DFT results

formula, case, functional, remark, binding energy Eb of the hafnium 4f7/2 level with respect to the vacuum level of the surface without adsorbates (calibrated to one measured line) [eV]
fluorine-terminated m-HfO₂(001) with a bridging F density of 7.6 nm⁻², "surface Hf atom (bonded to 4 O and 2 F, and to O of the adsorbate; 1.0 Å below the adsorbate-free surface's top heavy atom) beside intact adsorbed H2O2, adsorbed at an areal density of 0.95/nm²", HSE06 ΔSCF on r²SCAN+rVV10 geometries, "its lab check passed, but had no case like this; one of several forms of this termination; the surface is metastable, as it has a lower form; its calibration, in a metal, may not carry over; less sure for a transition metal in a compound", 22.82